DFT results

Crystal & Space group & System & Functional & Remark & Result \\
\hline
Cs2NH5 & Cm, #8 & (010)-oriented surface, 4.4 Å thick film & hybrid DFT (HSE06) & - & film thickness measured between the outermost atomic centers 3.320 Å; minimum nearest-neighbour distance 1.013 Å \\
Ba2MgH6 (barium magnesium hydride) & Fm-3m, #225 & (111)-oriented surface, 4.6 Å thick film & hybrid DFT (HSE06) & - & film thickness measured between the outermost atomic centers 2.077 Å; minimum nearest-neighbour distance 1.952 Å \\
FrHPo & Amm2, #38 & (010)-oriented surface, 12.5 Å thick film & DFT (r2SCAN) & - & film thickness measured between the outermost atomic centers 9.856 Å; minimum nearest-neighbour distance 0.751 Å \\
Cs4KH5 (cesium potassium hydride) & R-3m, #166 & (11-20)-oriented surface, 4.3 Å thick film & hybrid DFT (HSE06) & - & film thickness measured between the outermost atomic centers 2.274 Å; minimum nearest-neighbour distance 2.601 Å \\
BaCu2GaS4 (barium copper gallium sulfide) & I-42m, #121 & (100)-oriented surface, 9.5 Å thick film & DFT (r2SCAN) & doubtful: the cell's symmetry or starting geometry may have kept it from a lower structure & film thickness measured between the outermost atomic centers 8.979 Å \\
BaFe2Si2 (barium iron silicide) & I4/mmm, #139 & (100)-oriented surface, 8.1 Å thick film & DFT (r2SCAN) & - & film thickness measured between the outermost atomic centers 6.233 Å \\
YAgAl & P-6m2 & (11-20) surface, 11.4 Å film & DFT (r2SCAN) & doubtful: the cells may differ in a second way, such as a distortion that only some of them made, so their differences needn't come from the stated change & film thickness measured between the outermost atomic centers 9.194 Å \\
Mg-La compound MgLa2 & Cmcm, #63 & (001)-oriented surface, 14.3 Å thick film & DFT (r2SCAN) & doubtful: the cells may differ in a second way, such as a distortion that only some of them made, so their differences needn't come from the stated change & film thickness measured between the outermost atomic centers 11.87 Å \\
delta-TiH2 & Fm-3m & (111) surface, 12.6 Å film & DFT (r2SCAN) & - & film thickness measured between the outermost atomic centers 11.98 Å; minimum nearest-neighbour distance 1.893 Å \\
CsHO & Pnma, #62 & (100)-oriented surface, 8.8 Å thick film & hybrid DFT (HSE06) & - & film thickness measured between the outermost atomic centers 8.292 Å; minimum nearest-neighbour distance 0.958 Å \\
Ti-V-Cr-Mn compound TiVCrMn & P4mm, #99 & (110)-oriented surface, 4.1 Å thick film & DFT (r2SCAN) & doubtful: the cells may be in different spin or electronic states, so their differences needn't come from the stated change & film thickness measured between the outermost atomic centers 2.340 Å; minimum nearest-neighbour distance 2.223 Å \\
V-Cu compound VCu2 & P6/mmm, #191 & (10-11)-oriented surface, 10.0 Å thick film & DFT (r2SCAN) & - & film thickness measured between the outermost atomic centers 8.552 Å \\
RhNi2Te6 (rhodium nickel telluride) & P-31m, #162 & (10-10)-oriented surface, 11.6 Å thick film & DFT (r2SCAN) & doubtful: the cells may differ in a second way, such as a distortion that only some of them made, so their differences needn't come from the stated change & film thickness measured between the outermost atomic centers 9.918 Å \\
Ag5Al2 & R-3m & (10-11) surface, 10.0 Å film & DFT (r2SCAN) & doubtful: the cells may differ in a second way, such as a distortion that only some of them made, so their differences needn't come from the stated change & film thickness measured between the outermost atomic centers 10.53 Å \\
RbHS & Cmcm & (100) surface, 7.3 Å film & hybrid DFT (HSE06) & - & film thickness measured between the outermost atomic centers 6.638 Å; minimum nearest-neighbour distance 1.336 Å \\
KHI2 & I4/mcm, #140 & (100)-oriented surface, 11.8 Å thick film & hybrid DFT (HSE06) & - & film thickness measured between the outermost atomic centers 10.96 Å; minimum nearest-neighbour distance 1.727 Å \\
Eu2RuH6 (europium ruthenium hydride) & Fm-3m, #225 & (110)-oriented surface, 7.8 Å thick film & DFT-PBEsol & - & film thickness measured between the outermost atomic centers 7.365 Å; minimum nearest-neighbour distance 1.703 Å \\
NaCa3Bi2H (sodium calcium bismuth hydride) & Immm, #71 & (010)-oriented surface, 9.4 Å thick film & DFT (r2SCAN) & - & film thickness measured between the outermost atomic centers 7.713 Å; minimum nearest-neighbour distance 2.311 Å \\
CsHSe & R3m, #160 & (11-20)-oriented surface, 11.2 Å thick film & DFT-PBEsol & - & film thickness measured between the outermost atomic centers 8.966 Å; minimum nearest-neighbour distance 1.484 Å \\